{"formula": "hydroxylated anatase TiO2(001), with 4.7 terminal OH per nm²", "case": "B atom (bonded to 3 F, and to O of the surface) of intact adsorbed BF3, coverage 0.78 per nm²", "xc": "r2SCAN ΔSCF on r2SCAN+rVV10 geometries", "remark": "its lab check passed, but had no case like this; the real surface's full reconstruction is left out", "B 1s BE (vs. E_vac of the adsorbate-free surface, one-point calibration to experiment) [eV]": 199.25}